{"compound": "AsGeV6", "space_group": "#200", "method": "DFT-PBEsol", "density of states within about 0.2 eV of the Fermi level [states/eV per atom]": 1.147, "shear modulus (Hill average) [GPa]": 97.96, "Young's modulus (Hill average) [GPa]": 253.8, "elastic constant C11 [GPa]": 355.2, "elastic constant C12 [GPa]": 132.9, "elastic constant C44 [GPa]": 90.04}
{"compound": "AgAu2Ga2Lu", "space_group": "#164", "method": "DFT-r2SCAN", "energy of formation [eV/atom]": -0.5}
{"compound": "La2O2Sb", "space_group": "#139", "method": "DFT-r2SCAN", "density of states within about 0.4 eV of the Fermi level [states/eV per atom]": 0.178, "highest zone-centre vibration of the computed cell [cm⁻¹]": 530.4}
{"compound": "Ta4Se3S5", "space_group": "Cm", "method": "r²SCAN+D3(BJ)", "volume [Å³/atom]": 20}
{"compound": "MgS", "space_group": "#136", "system": "+1% (110) biaxial strain", "method": "PET-MAD-S 1.6+D3(BJ) (machine-learned potential)", "energy relative to the unstrained cell [meV/atom]": 1.247, "mean in-plane stress, positive in tension [GPa]": 0.882}
{"compound": "RhScZn2", "space_group": "#139", "system": "using the ScRhCu2 cell parameters", "method": "DFT-r2SCAN", "resistivity times mean free path, ρλ (in the basal plane) [10⁻¹⁶ Ω m²]": 11.42, "resistivity times mean free path, ρλ (along c) [10⁻¹⁶ Ω m²]": 17.68}
{"compound": "GaSrZn", "space_group": "#194", "method": "HSEsol", "remark": "doubtful: it relaxed to a cell whose proportions differ from the given one's by over 8%; without LO-TO splitting", "top optical phonon [cm-1]": 173}
{"compound": "CuNb3O8", "space_group": "C2/c", "method": "HISS", "mean electron mass [m_e]": 1.26}